{"compound": "TaCo5", "space_group": "P-62m", "method": "EAM (force field)", "lowest ω_opt(Γ) (< 0 if imaginary) [cm-1]": 134.6}
{"compound": "zinc blende SiSn", "system": "biaxial ε∥ = +0.75%, (111) plane", "method": "GGA-PBEsol", "remark": "doubtful: the gap is so narrow that the bands may be inverted", "orientationally averaged effective hole mass (harmonic average) [m_e]": 0.074}
{"compound": "GeZrO3", "space_group": "Pm-3m", "method": "TM", "cell volume per atom [Å3/atom]": 13.9}
{"compound": "MgHfN2", "space_group": "P3m1", "method": "LDA", "formation energy [eV/atom]": -1.64}
{"compound": "Sn4AsP3", "space_group": "Pm-3m", "method": "GGA-PBEsol", "Poisson's ratio from the Hill-averaged bulk and shear moduli": 0.285, "polycrystalline longitudinal sound velocity [km/s]": 4.693, "polycrystalline shear wave velocity [km/s]": 2.573, "θD^el [K]": 306.9}
{"compound": "Fe5Al3", "space_group": "Cmmm", "method": "HSE", "remark": "doubtful: it includes the strain energy of another functional's geometry", "formation energy [eV/atom]": 0.05}
{"compound": "IrPtRh4Ni2Al8", "space_group": "Imm2", "system": "under uniaxial strain of -3% in the [001] direction", "method": "BLYP", "density of states within about 0.4 eV of the Fermi energy [states/eV per atom]": 0.429}
{"compound": "HfV2N", "space_group": "Cmmm", "method": "SevenNet-l3i5 (machine-learned potential)", "remark": "without LO-TO splitting", "highest optical phonon frequency at Γ [cm-1]": 558}